With HSE06, we obtain for Lu_{Hf}–Ti_{Hf} in m-HfO2 (charge 0, spin 1/2, about C1 symmetry, nucleus: Hf with 7 O at 2.04 to 2.27 Å, 2.27 Å from the atom with the most spin) (remark: hardly checked against measurements for such a metal; the isotropic part lacks core polarization) an isotropic hyperfine coupling constant of ¹⁷⁷Hf of -12.9 MHz and a ¹⁷⁷Hf dipolar HFC A_dip (A∥ = A_iso + 2A_dip) of -0.61 MHz.